Simulation summary

When the reaction [C3H7O]* + MoO2Cl2 → Cl* + [C3H7O]MoO2Cl at a full inhibitor layer of isopropanol (bound by iPrOH + OH* → C3H7O* + H2O; 3.6 per nm²) on OH-terminated amorphous Al2O3 (7.2 OH nm⁻²) (lateral cell area: 1.11 nm²) is calculated with optB88-vdW//r2SCAN+rVV10 (remark: not checked against measurements; from a constrained structure, not a true saddle; one patch of a glass that a learned potential made; the constraint may raise the top; the slab has a lower form; the true top may be higher), the transition-state energy (relative to the separated reactants) is 0.08 eV and the activation barrier (from the adsorbed state) is 0.66 eV.